First-principles data

At the the study of doping limits (r²SCAN, against HSE06's band edges) level, silver(III) oxide (space group Fdd2, #43) shows a p-type doping limit relative to the valence band maximum of 0.69 eV and a CBM energy minus n-type Fermi-level pinning energy of -1.32 eV.
According to the study of doping limits (r²SCAN+rVV10, against HSE06's band edges), SiS (space group Cmcm) has a p-type doping limit relative to the valence band maximum of -1.49 eV.
According to the study of doping limits (r²SCAN, against HSE06's band edges), CdLi$_2$SiTe$_4$ (space group I$\bar{4}$, #82) has a p-type doping limit relative to the valence band maximum of 0.67 eV, a CBM energy minus n-type Fermi-level pinning energy of 1.11 eV and a lower of the n-type and p-type doping limits of 0.67 eV.
According to the study of doping limits (r²SCAN, against HSE06's band edges), wurtzite magnesium selenide (space group P6$_3$mc, #186) has a p-type doping limit relative to the valence band maximum of 0.24 eV, a CBM energy minus n-type Fermi-level pinning energy of -0.66 eV and a larger of the n-type and p-type doping limits of 0.24 eV.
According to the study of doping limits (r²SCAN, against HSE06's band edges), CuGaI$_4$ (space group I$\bar{4}$, #82) has a p-type doping limit relative to the valence band maximum of -0.11 eV and a CBM energy minus n-type Fermi-level pinning energy of 1.46 eV.
At the the study of doping limits (r²SCAN+rVV10, against HSE06's band edges) level, As$_4$Ba$_2$MgZn$_3$ (space group P4$_2$/mcm, #132) shows a p-type doping limit relative to the valence band maximum of -0.95 eV and a CBM energy minus n-type Fermi-level pinning energy of -0.28 eV.
According to the study of doping limits (r²SCAN+rVV10, against HSE06's band edges), Cd4Te2SeS (space group Pm) has a p-type doping limit relative to the valence band maximum of -0.49 eV and a CBM energy minus n-type Fermi-level pinning energy of -0.81 eV.
According to the study of doping limits (r²SCAN, against HSE06's band edges), Ba4Sn3O10 (space group I4/mmm) has a p-type doping limit relative to the valence band maximum of 0.88 eV and a CBM energy minus n-type Fermi-level pinning energy of -0.98 eV.
At the the study of doping limits (r²SCAN+rVV10, against HSE06's band edges) level, CdSb$_2$Zn (space group P2$_1$2$_1$2$_1$, #19) shows a p-type doping limit relative to the valence band maximum of -0.58 eV and a CBM energy minus n-type Fermi-level pinning energy of 0.15 eV.
According to the study of doping limits (r²SCAN, against HSE06's band edges), GaGeN$_3$Zn (space group Cc, #9) has a p-type doping limit relative to the valence band maximum of 1.81 eV, a CBM energy minus n-type Fermi-level pinning energy of 0.56 eV and a lower of the n-type and p-type doping limits of 0.56 eV.
At the the study of doping limits (r²SCAN+rVV10, against HSE06's band edges) level, GaLiMg$_2$Te$_4$ (space group Pmn2$_1$, #31) shows a p-type doping limit relative to the valence band maximum of 0.78 eV, a CBM energy minus n-type Fermi-level pinning energy of 0.92 eV and a lower of the n-type and p-type doping limits of 0.78 eV.
At the the study of doping limits (r²SCAN+rVV10, against HSE06's band edges) level, BaEr2Se4 (space group Pnma) shows a p-type doping limit relative to the valence band maximum of -0.64 eV and a CBM energy minus n-type Fermi-level pinning energy of -1.02 eV.
According to the study of doping limits (r²SCAN, against HSE06's band edges), Cu2MgSiTe4 (space group I-42m, #121) has a p-type doping limit relative to the valence band maximum of -0.05 eV and a CBM energy minus n-type Fermi-level pinning energy of 0.96 eV.
According to the study of doping limits (r²SCAN, against HSE06's band edges), Al$_2$Cd$_2$O$_5$ (space group Ima2, #46) has a p-type doping limit relative to the valence band maximum of 0.64 eV.
According to the study of doping limits (r²SCAN, against HSE06's band edges), Er$_2$K$_3$RhS$_6$ (space group C2/m, #12) has a p-type doping limit relative to the valence band maximum of -0.20 eV and a CBM energy minus n-type Fermi-level pinning energy of 0.45 eV.
According to the study of doping limits (r²SCAN+rVV10, against HSE06's band edges), MgInAlTe4 (space group I-4) has a p-type doping limit relative to the valence band maximum of 0.80 eV, a CBM energy minus n-type Fermi-level pinning energy of 0.48 eV and a lower of the n-type and p-type doping limits of 0.48 eV.